DFT results

1. protolytic elimination of HBr from TaH₂Br₃ + H₂ to form TaH₃Br₂ in the gas phase: PW6B95-D3(BJ)//ωB97X-D3(BJ) (remark: the same calculation in ωB97M-V missed its lab check on transition metals' reaction enthalpies) heat of reaction ΔH at 298 K 150.5 kJ mol⁻¹
2. gas-phase addition step Mo((CH₃)₃CN)2(N(CH₃)₂)2 + CH₃OH → Mo((CH₃)₃CNH)((CH₃)₃CN)(N(CH₃)₂)2(CH₃O): PW6B95-D3(BJ)//ωB97X-D3(BJ) (remark: not checked against measurements) heat of reaction ΔH at 298 K -26.9 kJ mol⁻¹
3. vapor-phase conversion of Pt(CH₃)₂ into PtH(CH₃)₂(PH₂) via PH₃ oxidative addition: PBE0-D3(BJ)//ωB97X-D3(BJ) (remark: the same calculation in ωB97M-V missed its lab check on transition metals' reaction enthalpies; a species has a lower, rearranged form; strong spin-orbit coupling is left out; a species is a high-lying triplet, not what would really form) heat of reaction ΔH at 298 K 47.2 kJ mol⁻¹
4. gas-phase abstraction Ti(CH3CH(CH3)O)4 + H → Ti(CH3CH(CH2)O)(CH3CH(CH3)O)3 + H2: ωB97M-V//ωB97X-D3(BJ) (remark: this method missed its lab check on transition metals' reaction enthalpies) heat of reaction ΔH at 298 K -1.6 kJ mol⁻¹, Gibbs free energy of reaction at 100 °C and 1 bar -11.0 kJ mol⁻¹, Gibbs free energy of reaction at 200 °C and 1 bar -13.9 kJ mol⁻¹, Gibbs free energy of reaction at 300 °C and 1 bar -17.1 kJ mol⁻¹, Gibbs free energy of reaction at 400 °C and 1 bar -20.3 kJ mol⁻¹